DFT results

monoclinic MnOs2 (P2/m), (110) surface; r²SCAN; specific surface energy 2.77 J/m²
FrPaO3 (Pm-3m), (210) surface; r2SCAN+rVV10; specific surface energy 0.95 J/m²
hexagonal Sc2Re3Al (P6_3/mmc), (10-12) surface; r²SCAN; specific surface energy 2.43 J/m²
SnWO4 (P213), (100) surface; r²SCAN; specific surface energy 0.31 J/m²
monoclinic Sr2GaMoO5N (Cc), (010) surface; r²SCAN; specific surface energy 0.50 J/m²
monoclinic Cu2ZnSnTe3Se (Cm), (100) surface; r2SCAN+rVV10; specific surface energy 0.50 J/m²
tetragonal TiZnGa2 (P4_2/mmc), (111) surface; r²SCAN; specific surface energy 1.45 J/m²
rhombohedral GaS (gallium(II) sulfide) (R-3m), (0001) surface; r²SCAN; specific surface energy 0.03 J/m²
hexagonal ThB2 (thorium diboride) (P6/mmm), (11-21) surface; r²SCAN; specific surface energy 1.85 J/m²
tetragonal Th5Ag2Sb (I4/mcm), (112) surface; r2SCAN+rVV10; specific surface energy 1.29 J/m²
tetragonal Ba2Pd3PtTl2In2 (P-4m2), (201) surface; r²SCAN; specific surface energy 0.72 J/m²
orthorhombic TiSi (titanium monosilicide) (Cmcm), (111) surface; r²SCAN; specific surface energy 1.59 J/m²
Sc3S4 (I4/mmm), (100) surface; r²SCAN; specific surface energy 0.52 J/m²
trigonal B6AsN4 (P3), (0001) surface; r²SCAN; specific surface energy 0.06 J/m²
tetragonal Co5Ni2Pt5 (P4/mmm), (113) surface; r²SCAN; specific surface energy 1.82 J/m²
hexagonal Pt2CuB (P6_3/mmc), (20-21) surface; r²SCAN; specific surface energy 1.35 J/m²
tetragonal FePd (iron palladium) (P4/nmm), (102) surface; r²SCAN; specific surface energy 1.75 J/m²
rhombohedral Sr2MgCdAs2Te (R3m), (01-18) surface; r2SCAN+rVV10; specific surface energy 0.71 J/m²
cubic Ta6NiOs (Pm-3), (221) surface, no spin; r²SCAN; specific surface energy 3.03 J/m²
monoclinic CuMg24Cd7O31F (Cm), (010) surface; r²SCAN; specific surface energy 1.40 J/m²
tetragonal Y5Ag2Sb (I4/mcm), (310) surface; r2SCAN+rVV10; specific surface energy 1.23 J/m²
hexagonal Ti2Ta3W2N8 (P-6m2), (0001) surface; r²SCAN; specific surface energy 0.65 J/m²
monoclinic Cs4AsCl3 (P2_1), (10-1) surface; r2SCAN+rVV10; specific surface energy 0.17 J/m²
orthorhombic CaLu2O4 (Cmcm), (131) surface; r²SCAN; specific surface energy 1.30 J/m²
tetragonal BiCu2O4 (I4_1/a), (110) surface; r2SCAN+U+rVV10; specific surface energy 1.17 J/m²
tetragonal Cu3AsO4 (I-42m), (213) surface; r2SCAN+rVV10 (remark: perhaps lowered by a distortion); specific surface energy 0.28 J/m²
monoclinic Li4BaSrCaSi2N6 (C2), (001) surface; r²SCAN; specific surface energy 1.03 J/m²
Mg2As2O7 (P21/c), (001) surface; r²SCAN (remark: perhaps lowered by a distortion); specific surface energy 0.91 J/m²
tetragonal LaCu16Ga8Al7Te32 (P-4), (201) surface; r²SCAN; specific surface energy 0.38 J/m²
MgZn2Se3 (Cmc21), (010) surface; r²SCAN; specific surface energy 0.41 J/m²
tetragonal CrFe2Co4Pt9 (P4/mmm), (114) surface; r²SCAN; specific surface energy 1.81 J/m²
hexagonal YRh3 (P6_3/mmc), (11-20) surface; r²SCAN; specific surface energy 2.03 J/m²